Compound	Symmetry	Case	Theory	Remark	Result
ruthenium monosilicide	Pm-3m, #221	under a constant hydrostatic tension of 2 GPa, in shear on (110) along [001], other stresses relaxed, stress and strain counted from the hydrostatic state	r2SCAN	past the first instability in r2SCAN	true shear stress (at 35% shear strain) 15.9 GPa
boron monophosphide	F-43m, #216	in shear on (111) along [1-10], other stresses relaxed	r2SCAN	-	true shear stress (at 1.4% shear strain) 2.22 GPa; true shear stress (at 3.5% shear strain) 5.53 GPa; true shear stress (at 7% shear strain) 10.9 GPa; true shear stress (at 10.5% shear strain) 16.0 GPa; true shear stress (at 14% shear strain) 20.4 GPa; true shear stress (at 17.5% shear strain) 23.7 GPa
W	Pm-3n	A15 structure, in shear on (001) along [110], other stresses relaxed	RPBE	-	true shear stress (at 1.4% shear strain) 1.37 GPa; true shear stress (at 3.5% shear strain) 3.43 GPa; true shear stress (at 7% shear strain) 6.80 GPa; true shear stress (at 10.5% shear strain) 10.0 GPa; true shear stress (at 14% shear strain) 13.1 GPa; true shear stress (at 17.5% shear strain) 15.8 GPa
nickel monoaluminide	Pm-3m, #221	in shear on (110) along [1-10], other stresses relaxed	PBEsol	-	true shear stress (at 42% shear strain) 15.8 GPa; true shear stress (at 45.5% shear strain) 18.0 GPa
InP	F-43m	ordered alloy with As on 1 of 8 P sites, neutral In8P7As cell of symmetry F-43m, in shear on (111) along [11-2], other stresses relaxed	PBEsol	-	true shear stress (at 21% shear strain) 3.37 GPa; true shear stress (at 24.5% shear strain) 3.62 GPa; true shear stress (at 28% shear strain) 3.77 GPa; true shear stress (at 31.5% shear strain) 3.83 GPa; true shear stress (at 35% shear strain) 3.74 GPa; true shear stress (at 38.5% shear strain) 3.42 GPa
cobalt monosilicide	P213, #198	B20 structure, in shear on (001) along [100], other stresses relaxed	RPBE	-	true shear stress (at 1.4% shear strain) 1.62 GPa; true shear stress (at 3.5% shear strain) 4.03 GPa; true shear stress (at 7% shear strain) 7.88 GPa; true shear stress (at 10.5% shear strain) 11.3 GPa; true shear stress (at 14% shear strain) 14.2 GPa; true shear stress (at 17.5% shear strain) 15.9 GPa
ZnO	P63mc	wurtzite structure, under a constant hydrostatic pressure of 8 GPa, in shear on (0001) along [1-100], other stresses relaxed, stress and strain counted from the hydrostatic state	RPBE	-	true shear stress (at 1.4% shear strain) 0.45 GPa; true shear stress (at 3.5% shear strain) 1.13 GPa; true shear stress (at 7% shear strain) 2.22 GPa; true shear stress (at 10.5% shear strain) 3.22 GPa; true shear stress (at 14% shear strain) 4.13 GPa; true shear stress (at 17.5% shear strain) 4.91 GPa
barium difluoride	Fm-3m, #225	fluorite-type structure, in shear on (111) along [11-2], other stresses relaxed	PBEsol	past the first instability in r2SCAN	true shear stress (at 28% shear strain) 7.19 GPa; true shear stress (at 31.5% shear strain) 8.01 GPa; true shear stress (at 35% shear strain) 8.42 GPa
aluminium nitride	P63mc, #186	ordered alloy with B substituting for 1 of 4 Al atoms, wurtzite structure, neutral Al3BN4 cell of symmetry Cm, B fills whole (0001) planes, in shear on (10-10) along [-12-10], other stresses relaxed	PBEsol	the cell distorts with no load, and only one orientation of that was followed; B has broken a bond, so the cell is no longer wurtzite	true shear stress (at 1.4% shear strain) 1.17 GPa; true shear stress (at 3.5% shear strain) 2.87 GPa; true shear stress (at 7% shear strain) 5.49 GPa; true shear stress (at 10.5% shear strain) 7.67 GPa; true shear stress (at 14% shear strain) 9.23 GPa; true shear stress (at 17.5% shear strain) 10.1 GPa
iridium dioxide	P42/mnm, #136	rutile-type structure, in shear on (001) along [010], other stresses relaxed	r2SCAN	run without spin, though a magnetic state lies lower at the highest stress	true shear stress (at 36.8% shear strain) 36.2 GPa; true shear stress (at 38.5% shear strain) 30.3 GPa
beryllium telluride	F-43m, #216	in shear on (111) along [1-10], other stresses relaxed	r2SCAN	-	true shear stress (at 21% shear strain) 6.11 GPa; true shear stress (at 24.5% shear strain) 6.69 GPa; true shear stress (at 28% shear strain) 7.16 GPa; true shear stress (at 31.5% shear strain) 7.53 GPa; true shear stress (at 35% shear strain) 7.80 GPa; true shear stress (at 37.2% shear strain) 7.88 GPa
Rh2Si	Pnma	Co2Si-type structure, axes b < a < c, in shear on (010) along [100], other stresses relaxed	PBEsol	-	true shear stress (at 14% shear strain) 13.5 GPa; true shear stress (at 14.9% shear strain) 13.2 GPa; true shear stress (at 15.8% shear strain) 12.9 GPa; true shear stress (at 17.5% shear strain) 12.4 GPa
cerium(IV) oxide	Fm-3m, #225	fluorite-type structure, in shear on (001) along [100], other stresses relaxed	r2SCAN	past the first instability in r2SCAN	true shear stress (at 28% shear strain) 14.2 GPa; true shear stress (at 31.5% shear strain) 15.4 GPa; true shear stress (at 35% shear strain) 16.2 GPa; true shear stress (at 38.5% shear strain) 16.7 GPa; true shear stress (at 42% shear strain) 16.9 GPa; true shear stress (at 45.5% shear strain) 16.8 GPa
elemental silver	Fm-3m, #225	in shear on (111) along [-1-12], other stresses relaxed	r2SCAN	-	true shear stress (at 1.4% shear strain) 0.27 GPa; true shear stress (at 3.5% shear strain) 0.75 GPa; true shear stress (at 7% shear strain) 1.70 GPa; true shear stress (at 10.5% shear strain) 2.68 GPa
zirconium oxide	P21/c, #14	baddeleyite structure, axes a < b < c, β = 99°, in shear on (110) along [00-1], other stresses relaxed	PBEsol	-	true shear stress (at 1.4% shear strain) 1.07 GPa; true shear stress (at 3.5% shear strain) 2.66 GPa; true shear stress (at 7% shear strain) 5.18 GPa; true shear stress (at 8.8% shear strain) 6.26 GPa; true shear stress (at 10.5% shear strain) 7.10 GPa; true shear stress (at 11.2% shear strain) 7.23 GPa
germanium	Fd-3m, #227	ordered alloy with Sn substituting for 1 of 16 Ge atoms, neutral Ge15Sn cell of symmetry F-43m, in shear on (111) along [11-2], other stresses relaxed	r2SCAN	-	true shear stress (at 1.4% shear strain) 0.58 GPa; true shear stress (at 3.5% shear strain) 1.44 GPa; true shear stress (at 7% shear strain) 2.70 GPa; true shear stress (at 10.5% shear strain) 3.73 GPa; true shear stress (at 14% shear strain) 4.51 GPa; true shear stress (at 17.5% shear strain) 5.12 GPa
zirconium mononitride	Fm-3m, #225	in shear on (110) along [1-10], other stresses relaxed	RPBE	past the first instability in r2SCAN	true shear stress (at 14% shear strain) 21.8 GPa; true shear stress (at 17.5% shear strain) 22.4 GPa; true shear stress (at 21% shear strain) 22.1 GPa; true shear stress (at 24.5% shear strain) 20.8 GPa
niobium metal	Im-3m, #229	in shear on (110) along [1-10], other stresses relaxed	PBEsol	-	true shear stress (at 1.4% shear strain) 0.94 GPa; true shear stress (at 3.5% shear strain) 2.16 GPa
titanium mononitride	Fm-3m, #225	in shear on (111) along [1-10], other stresses relaxed	PBEsol	past the first instability in r2SCAN	true shear stress (at 21% shear strain) 34.8 GPa; true shear stress (at 24.5% shear strain) 36.1 GPa; true shear stress (at 28% shear strain) 36.0 GPa; true shear stress (at 31.5% shear strain) 34.1 GPa
zinc telluride	F-43m, #216	in shear on (111) along [11-2], other stresses relaxed	PBEsol	-	true shear stress (at 21% shear strain) 2.58 GPa; true shear stress (at 24.5% shear strain) 2.77 GPa; true shear stress (at 28% shear strain) 2.92 GPa; true shear stress (at 31.5% shear strain) 3.03 GPa; true shear stress (at 35% shear strain) 3.12 GPa; true shear stress (at 38.5% shear strain) 3.16 GPa
gallium(III) phosphide	F-43m, #216	in shear on (111) along [11-2], other stresses relaxed	RPBE	-	true shear stress (at 21% shear strain) 6.04 GPa; true shear stress (at 24.5% shear strain) 6.54 GPa; true shear stress (at 28% shear strain) 6.87 GPa; true shear stress (at 31.5% shear strain) 7.03 GPa; true shear stress (at 35% shear strain) 7.10 GPa; true shear stress (at 38.5% shear strain) 7.06 GPa
boron monoarsenide	F-43m, #216	in shear on (001) along [100], other stresses relaxed	r2SCAN	-	true shear stress (at 21% shear strain) 28.1 GPa; true shear stress (at 24.5% shear strain) 31.4 GPa; true shear stress (at 28% shear strain) 34.1 GPa; true shear stress (at 31.5% shear strain) 36.4 GPa; true shear stress (at 35% shear strain) 37.8 GPa; true shear stress (at 37.2% shear strain) 38.0 GPa
Al3Sc	Pm-3m	L12 structure, in shear on (110) along [001], other stresses relaxed	RPBE	past the first instability in r2SCAN	true shear stress (at 24.5% shear strain) 12.5 GPa; true shear stress (at 28% shear strain) 13.4 GPa; true shear stress (at 31.5% shear strain) 14.2 GPa; true shear stress (at 35% shear strain) 14.7 GPa; true shear stress (at 38.5% shear strain) 14.5 GPa
strontium difluoride	Fm-3m, #225	fluorite-type structure, in shear on (111) along [11-2], other stresses relaxed	RPBE	-	true shear stress (at 21% shear strain) 5.50 GPa; true shear stress (at 23.2% shear strain) 5.62 GPa